Task: estimate the binary-encounter-Bethe (BEB) theory on G0W0 levels//ωB97X-D3(BJ) result for gaseous Mg(allyl) (name: (allyl)magnesium) (remark: not checked against measurements).
Answer: total electron-impact ionization cross section at 50 eV 11.9 Å², total electron-impact ionization cross section at 70 eV 11.9 Å², total electron-impact ionization cross section at 100 eV 11.1 Å², total electron-impact ionization cross section at 200 eV 8.31 Å², total electron-impact ionization cross section at 500 eV 4.67 Å² and total electron-impact ionization cross section at 1000 eV 2.79 Å²

Q: What does rev-vdW-DF2 give for the H adatom on acetylacetonate-covered Ru(10-15) (2.4 ligands nm⁻²) (1.69 nm² cell, acac: acetylacetonate)?
A: The shortest H-Ru distance (adsorbate H, surface Ru) is 1.87 angstrom.

Q: What does r2SCAN+rVV10 give for the reaction Hf(NMe2)3* + F* → Hf vacancy + HfF(NMe2)3(g) at a top Hf atom (originally bonded to 6 F) on HfOF2 in amorphous form (periodic surface cell, 1.39 nm² in area) (remark: not checked against measurements; one site of one small amorphous model)?
A: The desorption energy (E_des) of the etch product is 3.84 eV.

Q: What does PBE0-D3(BJ)/SMD//B3LYP-D4 give for the aqueous cleavage of the Zr-O bond of Zr(OH)F2-OZr(OH)3 (a cluster model of ZrO2) by F⁻ (3 further explicit waters, etchant at 1 mol/L, a path on which the metal first binds the new group) (remark: this method missed its lab check; includes the metal's uptake of water; the metal may hold too few waters; forms with a further bridge, which can be much lower, were left out)?
A: The G_rel of the product complex (25 °C, reference: infinitely separated reactants) is -66.4 kJ mol⁻¹.

Q: What does r2SCAN-D4/SMD//B3LYP-D4 give for the aqueous cleavage of the Ge-O bond of Ge(OH)3-OGe(OH)3 (a cluster model of GeO2) by water (4 further explicit waters, in pure water, associative path) (remark: this method missed its lab check; in ωB97M-V/SMD it lies below a neighboring minimum, so is no barrier from that side)?
A: The free energy of the Ge–O bond-forming transition state TS1 relative to the isolated reactants at 25 °C is 14.0 kJ mol⁻¹, the G_rel of the 2nd TS (H transfer, 25 °C, reference: reactants at infinite separation) is 19.4 kJ mol⁻¹, the ΔG(separated reactants → H-transfer TS3) at 25 °C is 22.6 kJ mol⁻¹ and the ΔG‡ of TS4 (Ge–O bond scission) measured from the separated reactants at 25 °C is 20.3 kJ mol⁻¹.

Task: estimate the LAK on r2SCAN geometries result for a Zn atom (bonded to 4 O; 2.33 Å from the defect) at an O vacancy holding two H (charge +2; as one H on metal and a hydroxyl; the missing O was bonded to 4 Zn; nearest metals Zn at 1.9 Å, Zn at 1.9 Å, Zn at 2.3 Å, Zn at 2.9 Å and Zn at 3.1 Å) in amorphous GaZnO_x (Ga/Zn = 1/5) (remark: such values missed their lab check; a learned potential made the glass).
Answer: electric quadrupole interaction constant C_Q(⁶⁷Zn) 25.2 MHz

Q: What does optB88-vdW//rev-vdW-DF2 give for Ta(CH3)3(NH2)Cl2* on the N-terminated ε-TaN(10-11) surface (remark: the same calculation in rev-vdW-DF2 missed its lab check; a bond is so stretched that an adsorbate may be little more than its pieces; a pose with a barely broken bond is lower; some starts fell apart, so it may be short-lived)?
A: The formation energy with Ta(s), CH4(g), HCl(g), NH3(g) and H2(g) as reference species is -3.21 eV.

Task: estimate the TASK result for vacant Al site near the boundary between non-crystalline Al2O3 and non-crystalline InGaZnO4 (depth in a-Al2O3 = 1.8 Å, relative to interface 1) (remark: one site in one model; one charge is only metastable; the glass itself may hold the carrier; the same calculation in HSE06 missed its lab check).
Answer: ε(0/-1) − E_VBM, a-InGaZnO4 0.00 eV

Task: estimate the RPBE on rescaled r2SCAN geometries result for a free-standing 1.33 nm diameter [010] nanowire of IrSi (Pnma) (32 atoms per repeat, as Ir16Si16).
Answer: N(E_F) 0.565 states/(eV atom)

Task: estimate the PBEsol on HSE06 geometries result for a vacancy–zinc defect pair (V_Al–Zn_Al) in wurtzite AlN (P6_3mc) (charge 0, spin 1, about Cs symmetry, nucleus: Zn with 4 N at 1.98 to 2.04 Å, part of the defect, 3.16 Å from the atom with the most spin) (remark: the ground state is unsure; may be spin-contaminated; the isotropic part lacks core polarization).
Answer: ⁶⁷Zn isotropic hyperfine interaction A_iso 6.96 MHz and b(⁶⁷Zn) (hyperfine convention A∥ = a + 2b) 1.83 MHz

Q: What does rev-vdW-DF2//r2SCAN+rVV10 give for the ligand transfer F* + SiF3Cl → Cl* + SiF4, which hands Cl to a top Ga atom (originally bonded to 3 F and 2 O) on fluorinated β-Ga2O3(010) with 11.6 F/nm² (periodic surface cell, 1.37 nm² in area) (remark: not checked against measurements; the ligand ends on another atom; the surface is metastable, as it has a lower form)?
A: The reaction energy from the separated reactants to the separated products is -0.85 eV.

Q: What does r2SCAN with HSE06 band edges give for Ru on Al's site in luzonite Ga3AlAs4 (P-43m) (an ordered alloy) (remark: less sure for a partly filled d or f shell)?
A: The transition level ε(+/0) measured from the VBM is 0.83 eV, the transition level ε(+/0) measured down from the CBM is 0.84 eV, the transition level ε(0/-) measured from the VBM is 1.24 eV and the transition level ε(0/-) measured down from the CBM is 0.43 eV.

Q: What does rev-vdW-DF2//r2SCAN+rVV10 give for the ligand transfer F* + SiCl(CH3)3 → Cl* + SiF(CH3)3, which hands Cl to a top Al atom (originally bonded to 3 O and 3 F) on fluorinated α-Al2O3(0001), with 15.3 F per nm² (1.37 nm² cell) (remark: not checked against measurements)?
A: The reactant adsorption energy before reaction (negative means binding) is -0.29 eV and the ΔE_rxn (separated reactants → separated products, lowest-energy surface configuration found) is 0.74 eV.

Task: estimate the HSE result for a cobalt interstitial defect (Co_i) in ZnInGaO4 (R3m) (remark: a lower state may be missing; this method missed its lab check on levels).
Answer: ZPL energy for hole capture by the +1 charge state 2.88 eV, relaxation energy for hole capture in charge state +1 1.04 eV, ⟨ħω⟩ (h⁺ capture, initial q = +1) 58 meV, lower bound to the Huang-Rhys S factor for hole capture at a centre in charge state +1 17.9, classical activation energy for non-radiative capture of a hole by the defect with charge +1 0.81 eV and emission peak energy for radiative hole capture in charge state +1 1.84 eV

Task: estimate the rev-vdW-DF2 result for the band of the bend of OH bonded to Hf and two La (the 3rd highest in wavenumber of 3 such; one mode per cell) at the reacting site after the step O-H* + HfCl4 → O-HfCl3* + HCl on hydroxylated hexagonal La2O3(0001) with 10.0 × 10¹⁴ OH per cm² (computational cell 1.2 nm² in area) (remark: such values missed their lab check in r2SCAN+rVV10; one of several forms of this termination; the product may have lower forms).
Answer: vibrational frequency in the harmonic approximation 762 cm⁻¹

Task: estimate the r²SCAN result for a phosphorus–phosphorus defect pair (P_Si–P_Si) in β-Si3N4 (μ_tot(q = +1) = 1 μB, μ_tot(q = 0) = 0 μB, q = +1 in a metastable atomic configuration) (remark: it has rearranged away from the named sites; one charge is never the lowest (negative U); from an extrapolated curve; such barriers missed their lab check, and real ones can be far lower).
Answer: electron capture barrier E_b (classical, CCD, initial charge state q = +1) 0.93 eV

Q: What does PBEsol on HSE06 geometries give for a germanium–carbon defect pair (Ge_Zr–C_O) in monoclinic ZrO2 (charge +1, spin 1/2, on the O site with 4 Zr at a mean 2.21 Å, about C1 symmetry, nucleus: O with 1 C at 1.41 Å and 3 Zr at 2.15 to 2.43 Å, 1.41 Å from the atom with the most spin) (remark: this charge is never the stable one)?
A: The ¹⁷O isotropic hyperfine coupling constant is -6.80 MHz, the anisotropic part b of the ¹⁷O hyperfine interaction (A∥ = a_iso + 2b) is -22.1 MHz, the ¹⁷O C_Q is -6.72 MHz and the Voronoi spin population of the atom is 0.132 electrons.

Task: estimate the r²SCAN result for a Ga atom (bonded to 4 O; 2.37 Å from the defect) at interstitial H (charge -1; as a hydroxyl; nearest metals Ga at 2.4 Å, Ga at 2.5 Å, Ga at 2.6 Å, Ga at 3.0 Å and In at 3.1 Å) in amorphous In-Ga-Zn-O (In:Ga:Zn = 1:4:1) (remark: such values missed their lab check; a learned potential made the glass; metals trap two of the electrons, and in HSE06 such forms are almost never as stable as charge +1).
Answer: nuclear quadrupole coupling constant C_Q of ⁷¹Ga 8.9 MHz and quadrupolar asymmetry parameter η_Q 0.14

Q: What does r²SCAN give for NbN (Fm-3m) (in uniaxial strain normal to (111), lateral lattice held) (remark: in r2SCAN the structure is unstable, or nearly so, even before it's strained)?
A: The σ_true (tension, ε = 54%) is 85.3 GPa, the σ_true (tension, ε = 57%) is 84.5 GPa and the σ_true (tension, ε = 60%) is 83.2 GPa.

Task: estimate the HSE result for a carbon-on-oxygen substitution (C_O) in o-HfO2 (Pca2_1) (O site, CN = 4 (Hf), d_avg = 2.18 Å, M = 0 μB (q = +6), 1 μB (q = +5), metastable at q = +5) (remark: it has rearranged away from the named sites; one charge is never the lowest (negative U); an unsure charge correction; a lower structure may be missing; such energies were too low in their lab check).
Answer: vertical emission energy for radiative electron capture at charge state +6 0.83 eV, vertical absorption energy for exciting an electron from the defect at charge +5 to the conduction band 3.13 eV, vertical emission energy for radiative capture of a hole by the defect in charge state +5 2.96 eV and vertical optical ionization energy, hole to the valence band, initial charge state +6 5.26 eV

Q: What does r2SCAN+rVV10 give for a B atom (in B2H5; bonded to 3 H and B, and to 3 Cu of the surface) of the adsorbed product of the step B2H6 → H* + B2H5* (B2H6 dissociates at its B-H bond) on bare Cu(111) (coverage 1.14 per nm²) (remark: the product may have lower forms)?
A: The distance from B to its nearest bonded H neighbour is 1.24 angstrom, the length of the longest boron–hydrogen bond is 1.33 angstrom, the internuclear distance of the boron-boron bond is 1.77 angstrom, the smallest r(B–Cu) to a substrate atom is 2.12 angstrom, the longest B–Cu bond length to the surface is 2.21 angstrom and the perpendicular height above the outermost heavy atom of the adsorbate-free substrate is 1.7 angstrom.

Q: What does rev-vdW-DF2 give for PFO adsorbed on the Pt(111) surface?
A: The shortest O-Pt distance (adsorbate O, surface Pt) is 2.23 angstrom, the shortest P-Pt distance (adsorbate P, surface Pt) is 2.24 angstrom, the intramolecular O–P bond length of the adsorbed species is 1.53 angstrom and the intramolecular P–F bond length of the adsorbed species is 1.58 angstrom.

Task: estimate the optB86b-vdW on r2SCAN geometries result for vacancy-mediated migration of chromium in Nb2N (P-31m) (substitutional on the Nb site, paired with V_Nb) (remark: not checked against measurements).
Answer: solute–vacancy binding enthalpy at 0 K (positive when the pair is bound) 0.29 eV

Q: What does r2SCAN+rVV10 give for a shorted metal-ferroelectric-metal structure of Pca2_1 Hf0.5Zr0.5O2(001) with Mo(110) as top and bottom electrodes (8 cation planes thick, ordered alloy, bcc Mo strained to fit the film, abrupt single-domain model, polarization counted from cubic fluorite, with Ta in place of all the outermost cations and 1/2 O added for each outermost cation at its top interface, at the bottom electrode) (remark: this method missed its lab check; includes any change in the interface's bonding)?
A: The change in electron barrier height on polarisation reversal (pointing away from the electrode minus towards it) is 0.10 eV and the λ_eff of the electrode/film interface is 0.009 angstrom.